Computed values

WCl5 adsorbed on bare Si(100), with buckled dimers (p(2×2)), coverage 0.85 per nm², intact by HSE06-D3//r²SCAN+rVV10 (remark: the same calculation in r2SCAN+rVV10 missed its lab check; at best metastable, as a reacted form is lower in r2SCAN+rVV10) => E_slab+ads − E_slab − E_ads,free -3.78 eV
GeH4 on freestanding 1L-MoS2, not dissociated, surface concentration 0.72E14 cm-2 by RPBE-D3//r²SCAN+rVV10 (remark: not checked against measurements) => E_slab+ads − E_slab − E_ads,free -0.22 eV
SiH2(NMe2)2 adsorbed on hydroxylated monoclinic HfO2(-111), with 2.3 terminal OH and 2.3 bridging OH per nm², not dissociated, surface concentration 0.76E14 cm-2 by RPBE-D3//r²SCAN+rVV10 (remark: not checked against measurements; a bond of the surface opens) => E_slab+ads − E_slab − E_ads,free -1.02 eV
Mn(EtCp)2 adsorbed on α-cristobalite SiO2(101) with 4.9 single silanols per nm², not dissociated, surface concentration 0.61E14 cm-2 by RPBE-D3//r²SCAN+rVV10 (remark: the same calculation in r2SCAN+rVV10 missed its lab check) => E_slab+ads − E_slab − E_ads,free -0.96 eV
HI on clean Rh(111), not dissociated, surface concentration 1.01E14 cm-2 by vdW-DF2 (remark: the same calculation in r2SCAN+rVV10 missed its lab check; at best metastable, as a reacted form is lower in r2SCAN+rVV10) => E_slab+ads − E_slab − E_ads,free -0.44 eV
H2S adsorbed on hydroxylated rutile SnO2(110), with 4.7 terminal OH and 4.7 bridging OH per nm², coverage 0.78 per nm², intact by HSE06-D3//r²SCAN+rVV10 (remark: not checked against measurements; depends on the slab's thickness) => E_slab+ads − E_slab − E_ads,free -0.42 eV
PhSH adsorbed on bare monoclinic WO3(001), coverage 0.92 per nm², intact by rev-vdW-DF2//r²SCAN+rVV10 (remark: not checked against measurements) => E_slab+ads − E_slab − E_ads,free -0.92 eV
SiMe3F adsorbed on hydroxylated α-Al2O3(0001), with 15.3 bridging OH per nm², not dissociated, surface concentration 0.73E14 cm-2 by rev-vdW-DF2//r²SCAN+rVV10 (remark: not checked against measurements) => E_slab+ads − E_slab − E_ads,free -0.46 eV
Al(CH3)2F adsorbate on Al3Ta(110), Al-terminated by rev-vdW-DF2 (remark: this method missed its lab check) => chemisorption or physisorption energy (negative if bound) -1.55 eV, ΔEf [Al(s), CH4(g), HF(g), H2(g) reference] -1.65 eV
Al(N(CH3)2)Br2 adsorbed on Al/Sc-terminated Al3Sc(111) by rev-vdW-DF2 (remark: this method missed its lab check) => chemisorption or physisorption energy (negative if bound) -2.08 eV, reaction energy of formation from solid aluminum and the gases HBr, CH4, NH3 and H2 -2.60 eV
pyrrole adsorbed on bare TiN(100), not dissociated, surface concentration 0.86E14 cm-2 by rev-vdW-DF2 (remark: the same calculation in r2SCAN+rVV10 missed its lab check) => E_slab+ads − E_slab − E_ads,free -0.67 eV
HfCp(NMe2)3 adsorbed on hydroxylated hexagonal La2O3(0001), with 10.0 OH per nm², not dissociated, surface concentration 0.83E14 cm-2 by HSE06-D3//r²SCAN+rVV10 (remark: not checked against measurements; one of several forms of this termination; the surface is metastable, as it has a lower form) => E_slab+ads − E_slab − E_ads,free -1.60 eV
MoI4 adsorbed on Si-terminated hexagonal MoSi2(10-11) by optB88-vdW//rev-vdW-DF2 (remark: the same calculation in rev-vdW-DF2 missed its lab check; the surface itself rearranges) => chemisorption or physisorption energy (negative if bound) -3.42 eV, formation energy with Mo(s), HI(g) and H2(g) as reference states -4.69 eV
MoF6 adsorbed on Mo/N-terminated β-Mo2N(001) by rev-vdW-DF2 (remark: this method missed its lab check) => chemisorption or physisorption energy (negative if bound) -3.83 eV, formation energy with Mo(s), HF(g) and H2(g) as reference states -5.27 eV
adsorbed NF3 on a fluorinated wz-ZnO (10-10) surface carrying 11.9 F atoms per nm², not dissociated, surface concentration 0.75E14 cm-2 by ωB97M-V//r²SCAN+rVV10 (remark: not checked against measurements; the surface is metastable, as it has a lower form; at best metastable, as a reacted form is lower in r2SCAN+rVV10) => E_slab+ads − E_slab − E_ads,free -0.29 eV
SiHMe3 adsorbed on bare Ir(111), coverage 0.98 per nm², intact by r²SCAN+rVV10 (remark: this method missed its lab check; at best metastable, as a reacted form is lower in r2SCAN+rVV10) => E_slab+ads − E_slab − E_ads,free -0.54 eV
Pt(MeCp)Me3 adsorbed on bare Si0.5Ge0.5(100), with buckled dimers (p(2×2)), not dissociated, surface concentration 0.82E14 cm-2 by rev-vdW-DF2//r²SCAN+rVV10 (remark: the same calculation in r2SCAN+rVV10 missed its lab check; partly dissociated, with a bond stretched by over 18%; one random arrangement of the alloy; at best metastable, as a reacted form is lower in r2SCAN+rVV10) => E_slab+ads − E_slab − E_ads,free -1.58 eV
NO adsorbed on bare NiSi(010), in the setting Pnma, whose b is the shortest axis, coverage 0.89 per nm², intact by r²SCAN+rVV10 (remark: not checked against measurements; the thin slab distorts; the surface is metastable, as it has a lower form; at best metastable, as a reacted form is lower in r2SCAN+rVV10) => E_slab+ads − E_slab − E_ads,free -2.67 eV
Mo(N(CH3)2)4 adsorbed on Mo(110) precovered with 1.7 N(CH3)2 per nm², slab area 1.75 × 10⁻¹⁴ cm² per cell by rev-vdW-DF2 (remark: this method missed its lab check on clean surfaces) => chemisorption or physisorption energy (negative if bound) -3.63 eV
ZnMe2 adsorbed on Ru(0001), with a full layer of H in fcc hollows, not dissociated, surface concentration 0.99E14 cm-2 by vdW-DF2 (remark: not checked against measurements) => E_slab+ads − E_slab − E_ads,free -0.34 eV
Cl_ad on Cu(111) by r²SCAN+rVV10//rev-vdW-DF2 (remark: the same calculation in rev-vdW-DF2 missed its lab check) => chemisorption or physisorption energy (negative if bound) -3.66 eV, formation energy referenced to gas-phase HCl and H2 -1.39 eV
bare m-ZrO2(-111) with adsorbed SiH4, not dissociated, surface concentration 0.75E14 cm-2 by r²SCAN+rVV10 (remark: not checked against measurements; at best metastable, as a reacted form is lower in r2SCAN+rVV10) => E_slab+ads − E_slab − E_ads,free -0.70 eV
TiF4 on bare C54-phase TiSi2(001), not dissociated, surface concentration 0.64E14 cm-2 by optB88-vdW (remark: not checked against measurements; the thin slab distorts; the surface is metastable, as it has a lower form) => E_slab+ads − E_slab − E_ads,free -2.59 eV
BuNH2 adsorbed on W(110), with half a layer of O in threefold hollows (2×1), coverage 0.88 per nm², intact by vdW-DF2 (remark: not checked against measurements) => E_slab+ads − E_slab − E_ads,free -1.16 eV